Within RPBE ΔSCF on r2SCAN+rVV10 geometries, a C atom (in C2H5Zn; bonded to 2 H, C and Zn) of reacted ZnEt2 (split into C2H5Zn (on Ru) and C2H5 (on Ru)) on pristine RuAl(110) (coverage 1.00 per nm²) (remark: its lab check passed, but had no case like this; other products may be lower) is found to have a C 1s BE (vs. E_F, one-point calibration to experiment) of 283.27 eV.